Relaxed structures from a DFT study of the reaction C2F3O* + H2 → C2HF3O + H* at a full inhibitor layer of CF3COOH (bound by CF3COOH → C2OF3* + O* + ½ H2; 3.9 per nm²) on bare Mo(110)

They can include metastable forms and reference structures, such as a clean host or a free molecule. Learned potentials proposed many of the starting structures, and made any amorphous part.

A slab (12 C, 18 F, 2 H, 88 Mo and 12 O atoms), relaxed in r2SCAN+rVV10 with the first 44 atoms held:
132
Lattice="12.9631 0 0 -6.1003 11.8623 0 0 0 25" pbc="T T F"
Mo 6.482 0 6
Mo 9.15 0.539 6
Mo 11.819 1.078 6
Mo 1.525 1.618 6
Mo 4.194 2.157 6
Mo 6.863 2.696 6
Mo 9.532 3.235 6
Mo -0.762 3.774 6
Mo 1.906 4.314 6
Mo 4.575 4.853 6
Mo 7.244 5.392 6
Mo -3.05 5.931 6
Mo -0.381 6.47 6
Mo 2.288 7.01 6
Mo 4.957 7.549 6
Mo 7.625 8.088 6
Mo -2.669 8.627 6
Mo 0 9.166 6
Mo 2.669 9.706 6
Mo 5.338 10.245 6
Mo -4.957 10.784 6
Mo -2.288 11.323 6
Mo 0 0 8.223
Mo 2.669 0.539 8.223
Mo 5.338 1.078 8.223
Mo 8.007 1.618 8.223
Mo 10.676 2.157 8.223
Mo 0.381 2.696 8.223
Mo 3.05 3.235 8.223
Mo 5.719 3.774 8.223
Mo 8.388 4.314 8.223
Mo -1.906 4.853 8.223
Mo 0.763 5.392 8.223
Mo 3.431 5.931 8.223
Mo 6.1 6.47 8.223
Mo 8.769 7.01 8.223
Mo -1.525 7.549 8.223
Mo 1.144 8.088 8.223
Mo 3.813 8.627 8.223
Mo 6.482 9.166 8.223
Mo -3.813 9.706 8.223
Mo -1.144 10.245 8.223
Mo 1.525 10.784 8.223
Mo 4.194 11.323 8.223
Mo 6.507 0.022 10.411
Mo 4.179 2.131 10.402
Mo 9.523 3.259 10.434
Mo 1.895 4.311 10.444
Mo 2.68 9.706 10.389
Mo -4.952 10.768 10.41
Mo 9.16 0.562 10.48
Mo 11.814 1.095 10.492
Mo 1.527 1.606 10.457
Mo 6.851 2.71 10.467
Mo -0.752 3.759 10.486
Mo 4.562 4.86 10.504
Mo 7.262 5.408 10.499
Mo -3.034 5.92 10.47
Mo -0.393 6.443 10.455
Mo 2.3 7.027 10.484
Mo 4.978 7.548 10.454
Mo 7.63 8.105 10.483
Mo -2.671 8.59 10.456
Mo 0.014 9.169 10.462
Mo 5.36 10.276 10.496
Mo -2.277 11.304 10.466
Mo -1.1 10.266 12.548
Mo 2.592 0.564 12.632
Mo 7.909 1.635 12.634
Mo 5.71 3.777 12.577
Mo 1.158 8.132 12.565
Mo 1.597 10.808 12.636
Mo 4.206 11.357 12.604
Mo 5.286 1.135 12.672
Mo 10.539 2.211 12.657
Mo 0.274 2.723 12.7
Mo 2.989 3.221 12.66
Mo 8.342 4.308 12.714
Mo -2.018 4.808 12.715
Mo 0.777 5.417 12.707
Mo 3.393 5.943 12.67
Mo 6.118 6.553 12.716
Mo -1.479 7.597 12.72
Mo 3.847 8.742 12.662
Mo 6.522 9.15 12.661
Mo -3.715 9.713 12.683
Mo 8.748 7.023 12.811
Mo -5.946 11.85 12.754
O -0.399 4.259 13.841
O 6.723 4.9 13.818
O 0.081 7.027 13.82
O 2.248 9.269 13.829
O 3.756 1.69 13.854
O -2.104 9.138 13.853
O 10.77 0.793 14.143
O -2.531 6.354 14.139
O 4.57 7.102 14.081
O -0.048 11.356 14.07
C 7.027 0.478 14.187
C 12.097 1.285 14.154
C 5.295 8.304 14.23
O 7.505 10.362 14.221
C -4.262 11.103 14.238
C 2.975 4.444 14.345
C 9.376 5.454 14.264
O 2.167 5.506 14.374
H 8.585 8.076 14.353
H 8.148 7.371 14.55
F 4.918 3.614 15.407
C -0.62 1.781 15.561
C -3.676 11.082 15.648
F -2.374 11.39 15.619
C 7.385 0.631 15.654
F 0.597 2.347 15.66
C 3.733 4.226 15.652
C 9.115 5.177 15.743
C 5.31 8.715 15.695
F 8.444 1.447 15.774
F 5.316 10.054 15.799
F 11.425 2.702 15.915
F 8.428 4.041 15.889
F -3.798 9.849 16.176
F 1.604 11.313 16.2
F 3.995 5.361 16.302
F 8.403 6.16 16.33
F 6.408 8.252 16.321
F 6.368 1.153 16.352
F 10.264 5.069 16.411
F 4.242 8.258 16.351
F 1.822 0.071 16.478
F 12.26 0.793 16.457
F 3.033 3.431 16.464

A slab (12 C, 18 F, 2 H, 88 Mo and 12 O atoms), relaxed in r2SCAN+rVV10 with the first 44 atoms held:
132
Lattice="12.9631 0 0 -6.1003 11.8623 0 0 0 25" pbc="T T F"
Mo 6.482 0 6
Mo 9.15 0.539 6
Mo 11.819 1.078 6
Mo 1.525 1.618 6
Mo 4.194 2.157 6
Mo 6.863 2.696 6
Mo 9.532 3.235 6
Mo -0.762 3.774 6
Mo 1.906 4.314 6
Mo 4.575 4.853 6
Mo 7.244 5.392 6
Mo -3.05 5.931 6
Mo -0.381 6.47 6
Mo 2.288 7.01 6
Mo 4.957 7.549 6
Mo 7.625 8.088 6
Mo -2.669 8.627 6
Mo 0 9.166 6
Mo 2.669 9.706 6
Mo 5.338 10.245 6
Mo -4.957 10.784 6
Mo -2.288 11.323 6
Mo 0 0 8.223
Mo 2.669 0.539 8.223
Mo 5.338 1.078 8.223
Mo 8.007 1.618 8.223
Mo 10.676 2.157 8.223
Mo 0.381 2.696 8.223
Mo 3.05 3.235 8.223
Mo 5.719 3.774 8.223
Mo 8.388 4.314 8.223
Mo -1.906 4.853 8.223
Mo 0.763 5.392 8.223
Mo 3.431 5.931 8.223
Mo 6.1 6.47 8.223
Mo 8.769 7.01 8.223
Mo -1.525 7.549 8.223
Mo 1.144 8.088 8.223
Mo 3.813 8.627 8.223
Mo 6.482 9.166 8.223
Mo -3.813 9.706 8.223
Mo -1.144 10.245 8.223
Mo 1.525 10.784 8.223
Mo 4.194 11.323 8.223
Mo 6.511 0.024 10.408
Mo 4.181 2.128 10.403
Mo 9.524 3.272 10.431
Mo -0.725 3.756 10.437
Mo 1.907 4.303 10.45
Mo -2.656 8.605 10.445
Mo 2.686 9.712 10.405
Mo -4.965 10.755 10.429
Mo 9.159 0.564 10.484
Mo 11.791 1.102 10.458
Mo 1.522 1.587 10.468
Mo 6.859 2.718 10.482
Mo 4.564 4.855 10.504
Mo 7.239 5.386 10.465
Mo -3.051 5.937 10.49
Mo -0.396 6.436 10.46
Mo 2.304 7.022 10.487
Mo 4.974 7.567 10.455
Mo 7.629 8.123 10.472
Mo 0.019 9.154 10.468
Mo 5.353 10.283 10.503
Mo -2.272 11.313 10.458
Mo -1.095 10.264 12.525
Mo 2.61 0.509 12.598
Mo 7.927 1.637 12.64
Mo 5.735 3.798 12.584
Mo 8.8 6.964 12.601
Mo 1.16 8.116 12.582
Mo 1.596 10.814 12.644
Mo 4.239 11.344 12.627
Mo 5.301 1.135 12.665
Mo 10.561 2.214 12.651
Mo 0.3 2.727 12.701
Mo 3.012 3.197 12.654
Mo 8.389 4.344 12.738
Mo -1.944 4.73 12.708
Mo 0.781 5.427 12.706
Mo 3.426 5.941 12.664
Mo 6.146 6.572 12.684
Mo 3.859 8.726 12.673
Mo -3.758 9.729 12.674
Mo 0.116 0.051 12.785
Mo -1.506 7.624 12.792
Mo 6.519 9.133 12.764
O 3.748 1.636 13.83
O 6.769 4.96 13.799
O 0.075 7.017 13.846
O -2.146 9.205 13.828
O 2.254 9.28 13.828
O -0.352 4.265 13.871
O 10.893 0.804 14.126
O 4.512 7.105 14.089
O -0.076 11.377 14.061
C 6.991 0.503 14.198
C 12.159 1.435 14.202
C 9.749 5.571 14.201
O -2.917 6.931 14.242
C 2.99 4.435 14.33
C 5.381 8.17 14.295
O 7.913 9.668 14.302
C -4.726 11.025 14.298
O 2.19 5.498 14.359
F 4.963 3.64 15.336
F 8.757 3.917 15.542
H 3.353 10.538 15.457
C -0.699 1.913 15.642
C 3.768 4.222 15.624
C 9.285 5.165 15.582
H 3.848 11.076 15.598
C -4.078 11.371 15.643
C 7.244 0.721 15.684
F -2.807 10.926 15.726
F 2.064 0.83 15.827
C 5.445 8.425 15.801
F 8.403 1.372 15.854
F 0.374 2.67 15.866
F 11.174 2.639 15.959
F 8.343 5.989 16.055
F 5.888 9.655 16.065
F 6.266 1.457 16.23
F 4.022 5.353 16.281
F 3.107 3.401 16.439
F 6.259 7.546 16.396
F 4.229 8.295 16.352
F 1.202 11.428 16.353
F 12.295 0.869 16.486
F 10.292 5.16 16.456
F -4.746 10.821 16.657

A molecule (2 C, 3 F, 1 H and 1 O atoms), relaxed in r2SCAN+rVV10:
7
pbc="F F F"
O 0.6 0.09 -1.769
C 0.326 0.521 -0.692
C -0.214 -0.367 0.445
F -1.426 0.081 0.817
F -0.316 -1.64 0.094
F 0.603 -0.271 1.508
H 0.426 1.586 -0.403

A slab (10 C, 15 F, 1 H, 88 Mo and 11 O atoms), relaxed in r2SCAN+rVV10 with the first 44 atoms held:
125
Lattice="12.9631 0 0 -6.1003 11.8623 0 0 0 25" pbc="T T F"
Mo 6.482 0 6
Mo 9.15 0.539 6
Mo 11.819 1.078 6
Mo 1.525 1.618 6
Mo 4.194 2.157 6
Mo 6.863 2.696 6
Mo 9.532 3.235 6
Mo -0.762 3.774 6
Mo 1.906 4.314 6
Mo 4.575 4.853 6
Mo 7.244 5.392 6
Mo -3.05 5.931 6
Mo -0.381 6.47 6
Mo 2.288 7.01 6
Mo 4.956 7.549 6
Mo 7.625 8.088 6
Mo -2.669 8.627 6
Mo 0 9.166 6
Mo 2.669 9.706 6
Mo 5.338 10.245 6
Mo -4.956 10.784 6
Mo -2.288 11.323 6
Mo 0 0 8.223
Mo 2.669 0.539 8.223
Mo 5.338 1.078 8.223
Mo 8.007 1.618 8.223
Mo 10.676 2.157 8.223
Mo 0.381 2.696 8.223
Mo 3.05 3.235 8.223
Mo 5.719 3.774 8.223
Mo 8.388 4.314 8.223
Mo -1.906 4.853 8.223
Mo 0.763 5.392 8.223
Mo 3.431 5.931 8.223
Mo 6.1 6.47 8.223
Mo 8.769 7.01 8.223
Mo -1.525 7.549 8.223
Mo 1.144 8.088 8.223
Mo 3.813 8.627 8.223
Mo 6.482 9.166 8.223
Mo -3.813 9.706 8.223
Mo -1.144 10.245 8.223
Mo 1.525 10.784 8.223
Mo 4.194 11.323 8.223
Mo 6.493 0.019 10.418
Mo 4.197 2.149 10.441
Mo 9.531 3.238 10.402
Mo 7.252 5.389 10.422
Mo -0.39 6.444 10.441
Mo 4.961 7.562 10.434
Mo -2.661 8.573 10.416
Mo 2.665 9.708 10.39
Mo -4.959 10.748 10.436
Mo 9.155 0.553 10.481
Mo 11.819 1.09 10.486
Mo 1.529 1.601 10.47
Mo 6.853 2.716 10.488
Mo -0.756 3.768 10.488
Mo 1.909 4.318 10.453
Mo 4.579 4.858 10.517
Mo 9.905 5.913 10.46
Mo 2.287 7.021 10.487
Mo 7.631 8.09 10.489
Mo 0.001 9.166 10.482
Mo 5.356 10.276 10.516
Mo -2.286 11.299 10.477
Mo 2.567 0.499 12.634
Mo 7.894 1.617 12.642
Mo 5.823 3.899 12.642
Mo 8.471 4.214 12.623
Mo -1.945 4.799 12.642
Mo 6.005 6.617 12.645
Mo 8.675 6.844 12.609
Mo 1.144 8.118 12.586
Mo -1.127 10.258 12.571
Mo 1.571 10.806 12.647
Mo 4.183 11.377 12.603
Mo 5.283 1.143 12.669
Mo 10.555 2.19 12.661
Mo 0.305 2.711 12.711
Mo 3.002 3.191 12.655
Mo 0.804 5.418 12.731
Mo 3.422 5.957 12.682
Mo -1.531 7.489 12.694
Mo 3.835 8.745 12.67
Mo -3.719 9.602 12.674
Mo 0.143 0.023 12.786
Mo 6.486 9.212 12.809
O 7.236 5.362 13.703
H 8.138 8.366 13.665
O 3.737 1.648 13.84
O -0.428 4.281 13.829
O 0.04 6.998 13.831
O -2.121 9.025 13.827
O 2.216 9.267 13.836
O 4.604 7.152 14.12
O -0.06 11.349 14.106
C 6.966 0.51 14.194
O 10.808 0.795 14.152
C 12.093 1.384 14.178
C -4.488 10.865 14.23
C 3.097 4.456 14.301
C 5.18 8.427 14.32
O 2.234 5.48 14.399
O 7.104 10.57 14.375
F 5.231 3.76 15.041
C 3.994 4.247 15.506
F -2.53 11.23 15.504
C 7.293 0.801 15.645
C -0.67 1.903 15.586
C -3.851 11 15.603
F 8.159 1.837 15.698
F 0.54 2.485 15.708
C 5.001 8.859 15.765
F 4.836 10.191 15.833
F 11.357 2.826 15.9
F 4.266 5.334 16.21
F 1.767 11.615 16.243
F 1.726 0.125 16.336
F 6.202 1.136 16.341
F 3.523 3.316 16.322
F 3.928 8.286 16.323
F -4.016 9.858 16.291
F 12.192 0.935 16.496
F 6.07 8.537 16.511
